Compound	Space group	Theory	Result	experimental value
InGaTeSe	P-6m2	r²SCAN+rVV10	formation energy -0.5 eV/atom	-
luzonite Ga0.75Al0.25As	P-43m	r²SCAN+rVV10	calculated minimum direct energy gap 1.35 eV	Ga0.75Al0.25As (alloy, F-43m): band gap = 1.81 eV (film, 300 K, direct, reflectivity)